t-Hf<sub>0.5</sub>Zr<sub>0.5</sub>O<sub>2</sub> (112) slab in vacuum (P42/nmc, 8 cation layers), indexed on a 3.6 × 3.6 × 5.2 Å cell, Hf and Zr in alternate planes, with 2 H2O taken up on each face per 37 Å² cell; one-shot HSE06 on r2SCAN+rVV10 orbitals and geometries (remark: not checked against measurements; it may have no barrier to the lower form; sensitive to the arrangement of H; only metastable; the k-mesh can miss a band edge); ionisation energy (face with the higher vacuum level): 7.04 eV; ionisation energy (face with the lower vacuum level): 6.58 eV; electron affinity (face with the higher vacuum level): 1.48 eV; electron affinity (face with the lower vacuum level): 1.03 eV